Task: estimate the DD-PBE0 on HSE06 geometries result for Fe(Si) in sinoite (disilicon dinitride oxide) (charge 0, spin 2, about C1 symmetry, nucleus: O with 1 Si at 1.62 Å and 1 Fe at 1.77 Å, 1.77 Å from the atom with the most spin).
Answer: isotropic ¹⁷O hyperfine coupling a -13.5 MHz, axial ¹⁷O hyperfine coupling b (A∥ = a + 2b) 3.08 MHz, quadrupole coupling eQVzz/h of ¹⁷O -4.14 MHz and net spin on the atom (in its Voronoi cell) 0.137 electrons

Q: What does PBEsol on HSE06 geometries give for Sb(Al) in corundum (alumina) (charge -1, spin 1/2, about C3 symmetry, nucleus: O with 3 Al at 1.81 to 1.92 Å and 1 Sb at 2.08 Å, 2.08 Å from the atom with the most spin, mean of 3 alike)?
A: The isotropic ¹⁷O hyperfine coupling a is 3.43 MHz, the axial ¹⁷O hyperfine coupling b (A∥ = a + 2b) is -3.69 MHz, the quadrupole coupling eQVzz/h of ¹⁷O is -1.99 MHz and the net spin on the atom (in its Voronoi cell) is 0.029 electrons.

Q: What does r2SCAN on HSE06 geometries give for the V(O)-V(Zr) associate in monoclinic zirconia (charge -3, spin 1/2, on the O site with 3 Zr at a mean 2.09 Å, about C1 symmetry, nucleus: O with 4 Zr at 2.16 to 2.28 Å, 2.25 Å from the atom with the most spin) (remark: in a test radical the isotropic part was over 25% off the all-electron value)?
A: The isotropic ¹⁷O hyperfine coupling a is -9.13 MHz and the axial ¹⁷O hyperfine coupling b (A∥ = a + 2b) is -1.74 MHz.

Task: estimate the r2SCAN on HSE06 geometries result for Cu on Hf's site in HfZrO4 (Pc) (polar orthorhombic phase, Hf and Zr in alternate (001) planes, charge 0, spin 3/2, about C1 symmetry, nucleus: O with 1 Cu at 1.98 Å, 1 Hf at 2.12 Å and 2 Zr at 2.14 to 2.27 Å, 1.98 Å from the atom with the most spin) (remark: a lower, rearranged state exists; in a test radical the isotropic part was over 25% off the all-electron value).
Answer: isotropic ¹⁷O hyperfine coupling a -20.6 MHz and axial ¹⁷O hyperfine coupling b (A∥ = a + 2b) -10.9 MHz

Task: estimate the HSE06 result for V(Ga) in IGZO (P2/m, #10) (Ga and Zn ordered in rows, charge 0, spin 1/2, about C1 symmetry, nucleus: O with 1 O at 1.32 Å and 2 Zn at 2.11 to 2.15 Å, 1.32 Å from the atom with the most spin) (remark: the state is in doubt).
Answer: isotropic ¹⁷O hyperfine coupling a -45.7 MHz, axial ¹⁷O hyperfine coupling b (A∥ = a + 2b) -72.4 MHz, quadrupole coupling eQVzz/h of ¹⁷O -13.9 MHz, field-gradient asymmetry η 0.88, net spin on the atom (in its Voronoi cell) 0.408 electrons and net s spin on the atom (in its PAW sphere) 0.008 electrons

Task: estimate the r2SCAN on HSE06 geometries result for Co(In) in bixbyite indium oxide (charge +1, spin 1/2, on the In site with 6 O at a mean 2.18 Å, about S6 symmetry, nucleus: O with 4 In at 2.12 to 2.24 Å, 4.06 Å from the atom with the most spin, mean of 6 alike) (remark: in a test radical the isotropic part was over 25% off the all-electron value).
Answer: isotropic ¹⁷O hyperfine coupling a -1.10 MHz and axial ¹⁷O hyperfine coupling b (A∥ = a + 2b) -0.90 MHz

Q: What does r2SCAN on HSE06 geometries give for Co(Ga) in beta-gallium oxide (C2/m, #12) (charge +1, spin 1/2, on the Ga site with 6 O at a mean 2.00 Å, about Cs symmetry, nucleus: O with 3 Ga at 1.91 to 2.10 Å and 1 Co at 1.95 Å, 1.95 Å from the atom with the most spin, mean of 2 alike) (remark: in a test radical the isotropic part was over 25% off the all-electron value)?
A: The isotropic ¹⁷O hyperfine coupling a is 1.14 MHz and the axial ¹⁷O hyperfine coupling b (A∥ = a + 2b) is 3.49 MHz.

Q: What does HSE06 give for Ta(Hf) in monoclinic hafnium oxide (P2_1/c, #14) (charge 0, spin 1/2, about C1 symmetry, nucleus: O with 1 Ta at 2.01 Å and 2 Hf at 2.07 to 2.13 Å, 2.01 Å from the atom with the most spin)?
A: The isotropic ¹⁷O hyperfine coupling a is 4.52 MHz, the axial ¹⁷O hyperfine coupling b (A∥ = a + 2b) is -3.09 MHz, the quadrupole coupling eQVzz/h of ¹⁷O is -1.54 MHz, the field-gradient asymmetry η is 0.87, the net spin on the atom (in its Voronoi cell) is 0.031 electrons and the net s spin on the atom (in its PAW sphere) is -0.001 electrons.

Q: What does PBEsol on HSE06 geometries give for B on Si's site next to Mg on Si's site in α-quartz SiO2 (P3221) (charge 0, spin 1/2, about C1 symmetry, nucleus: O with 1 O at 1.33 Å and 1 Si at 1.72 Å, 1.33 Å from the atom with the most spin)?
A: The isotropic ¹⁷O hyperfine coupling a is -12.8 MHz, the axial ¹⁷O hyperfine coupling b (A∥ = a + 2b) is -60.9 MHz, the quadrupole coupling eQVzz/h of ¹⁷O is -12.8 MHz and the net spin on the atom (in its Voronoi cell) is 0.348 electrons.

Q: What does DD-PBE0 on HSE06 geometries give for Al on La's site in hexagonal La2O3 (P-3m1) (charge +1, spin 1/2, about Cs symmetry, nucleus: O with 4 La at 2.38 to 2.44 Å, 2.96 Å from the atom with the most spin, mean of 2 alike)?
A: The isotropic ¹⁷O hyperfine coupling a is -2.05 MHz, the axial ¹⁷O hyperfine coupling b (A∥ = a + 2b) is -3.53 MHz, the quadrupole coupling eQVzz/h of ¹⁷O is -0.59 MHz and the net spin on the atom (in its Voronoi cell) is 0.018 electrons.

Q: What does PBEsol on HSE06 geometries give for Ga on Zn's site next to a vacancy of Zn in wurtzite ZnO (P63mc) (charge +1, spin 1, about Cs symmetry, nucleus: O with 3 Zn at 1.89 to 1.91 Å, 3.49 Å from the atom with the most spin)?
A: The isotropic ¹⁷O hyperfine coupling a is -4.00 MHz, the axial ¹⁷O hyperfine coupling b (A∥ = a + 2b) is -8.22 MHz, the quadrupole coupling eQVzz/h of ¹⁷O is 1.75 MHz and the net spin on the atom (in its Voronoi cell) is 0.119 electrons.

Task: estimate the PBEsol on HSE06 geometries result for N(O) in hafnon (hafnium silicate) (charge +3, spin 1, about C1 symmetry, nucleus: O with 1 Si at 1.63 Å and 2 Hf at 2.15 to 2.22 Å, 2.92 Å from the atom with the most spin) (remark: this charge is never the stable one; a lower, rearranged state exists).
Answer: isotropic ¹⁷O hyperfine coupling a -2.07 MHz, axial ¹⁷O hyperfine coupling b (A∥ = a + 2b) -1.76 MHz, quadrupole coupling eQVzz/h of ¹⁷O -2.28 MHz and net spin on the atom (in its Voronoi cell) 0.020 electrons

Task: estimate the r2SCAN on HSE06 geometries result for the Mg(Si)-O(N) associate in beta-silicon nitride (charge 0, spin 1/2, on the N site with 3 Si at a mean 1.74 Å, about C1 symmetry, nucleus: O with 2 Si at 1.68 to 1.70 Å and 1 Mg at 1.96 Å, part of the defect, 3.2 Å from the atom with the most spin) (remark: in a test radical the isotropic part was over 25% off the all-electron value).
Answer: isotropic ¹⁷O hyperfine coupling a 1.48 MHz and axial ¹⁷O hyperfine coupling b (A∥ = a + 2b) -0.22 MHz

Q: What does HSE06 give for Si on Sn's site in rutile SnO2 (P42/mnm) (charge +1, spin 1/2, about C2v symmetry, nucleus: O with 1 Si at 2.13 Å and 2 Sn at 2.24 Å, with the most spin)?
A: The isotropic ¹⁷O hyperfine coupling a is -53.2 MHz, the axial ¹⁷O hyperfine coupling b (A∥ = a + 2b) is -130 MHz, the quadrupole coupling eQVzz/h of ¹⁷O is -12.5 MHz, the field-gradient asymmetry η is 0.17, the net spin on the atom (in its Voronoi cell) is 0.886 electrons and the net s spin on the atom (in its PAW sphere) is 0.013 electrons.

Q: What does PBEsol on HSE06 geometries give for interstitial N next to interstitial O in 4H-SiC (P63mc) (4H polytype, charge +2, spin 1/2, about Cs symmetry, nucleus: O with 1 C at 1.43 Å and 2 Si at 1.71 to 1.74 Å, part of the defect, 2.11 Å from the atom with the most spin)?
A: The isotropic ¹⁷O hyperfine coupling a is 0.17 MHz, the axial ¹⁷O hyperfine coupling b (A∥ = a + 2b) is -2.80 MHz, the quadrupole coupling eQVzz/h of ¹⁷O is 8.37 MHz and the net spin on the atom (in its Voronoi cell) is 0.017 electrons.

Q: What does DD-PBE0 on HSE06 geometries give for a vacancy of Mg in MgO (Fm-3m) (charge 0, spin 1, about D4h symmetry, nucleus: O with 5 Mg at 2.01 to 2.06 Å, 3.05 Å from the atom with the most spin, mean of 4 alike) (remark: HSE06, which gave the structure, may spread the hole too far)?
A: The isotropic ¹⁷O hyperfine coupling a is -2.70 MHz, the axial ¹⁷O hyperfine coupling b (A∥ = a + 2b) is 1.69 MHz and the net spin on the atom (in its Voronoi cell) is 0.035 electrons.